Sr$_{4}$Mg$_{3}$Al (space group P4/mmm) / DFT-PBEsol / DOS near E$_{F}$ (about ±0.2 eV): 0.773 states/eV per atom / Voigt–Reuss–Hill shear modulus: 15.21 GPa / VRH-averaged elastic modulus E: 37.53 GPa / stiffness matrix element C11: 34.75 GPa / stiffness matrix element C12: 18.27 GPa / stiffness matrix element C13: 18.35 GPa
MnRhP(001) surface (space group Pnma), d$_{slab}$ = 3.5 Å / DFT-HSE06 / calculated electronic band gap: 0.00 eV
CaSi2O5 (space group P-1) / DFT-HSE06 / calculated maximum bandgap in the neighbourhood of the Fermi energy: 6.921 eV / calculated highest occupied to lowest unoccupied eigenvalue gap: 6.921 eV
Cd5ZnS3Se3 (space group R3), Sb substituting for Se (site 3 of 3), 1 in 12 / DD-r2SCANH (remark: doubtful) / calculated maximum bandgap in the neighbourhood of the Fermi energy: 0.889 eV / calculated highest occupied to lowest unoccupied eigenvalue gap: 0.889 eV
MnNi$_{2}$(001) surface (space group I4$_{1}$/amd), d$_{slab}$ = 5.4 Å / MACE-MPA-0 (machine-learned potential) / surface energy per unit area: 1.88 J m⁻²
hexagonal diamond Si(10$\bar{1}$1) surface (space group P6$_{3}$/mmc), hydrogen-terminated film, 4.4 Å thick / HSE12s / EA: 3.09 eV
wolframite InTaO4 (space group P2/c), Zn substituting for In, 12.5% Zn / DFT-PBEsol (remark: doubtful: the moment doesn't fit the electron count, so bands are partly filled on this k-mesh) / net spin magnetization integrated over the cell: 0.852 μB / largest single-site spin moment (m$_{max}$): 0.083 μB
Mg$_{2}$CdZnO$_{4}$ (space group Pm), gallium substitutional on cadmium (GaCd) (site 1 of 2), sublattice concentration 1/4 / r2SCAN+rVV10 (remark: doubtful: it includes the strain energy of another functional's geometry) / substitutional energy: -1.29 eV
Hf$_{2}$PdH$_{2}$ (space group I4/mmm), neutral vacant hydrogen site (VH), 25-atom supercell, referenced to the pure elements / DFT-PBEsol / defect formation energy: 0.80 eV
WMo$_{3}$S$_{3}$Te$_{5}$ (space group Pm) / r2SCAN+rVV10 / length of lattice vector a: 5.843 Å / b-axis length: 3.395 Å / c: 14.07 Å / ∠(a, c) of the conventional cell: 92.07 deg
Al$_{2}$S$_{3}$ (space group I4$_{1}$md), neutral antisite aluminum on the sulfur sublattice (AlS) (2-fold site), 40-atom host supercell, S-rich regime / DFT-PBEsol / defect formation energy: 6.95 eV
Ni$_{2}$As(111) surface (space group Fm$\bar{3}$m), d$_{slab}$ = 15.6 Å / DFT-r2SCAN / avg. NN distance r$_{NN}$: 2.299 Å / slab thickness d between the centres of the outermost atoms: 13.05 Å / minimum atomic pair distance r$_{min}$: 2.233 Å
SbSeCl (space group C2/m), two-dimensional crystal, 1-layer / HISS / electron effective mass m*: 0.27 mₑ
Mo$_{3}$WTe$_{8}$ (space group Pm) / rVV10 / DOS near E$_{F}$ (about ±0.4 eV): 0.354 states/eV per atom / ΔH$_{mix}$ relative to MoTe$_{2}$ (P21/m) and WTe$_{2}$ (P21/m): 0.172 meV per atom
In$_{6}$SnP$_{4}$As$_{2}$Sb (space group C2), intermediate pair configuration / BEEF-vdW (remark: doubtful: it includes the strain energy of another functional's geometry) / pair interaction energy (negative = attractive): -0.010 eV
HgSe(100) surface (space group Pmmn), d$_{slab}$ = 6.5 Å / DFT-HSE06 / EA: 4.60 eV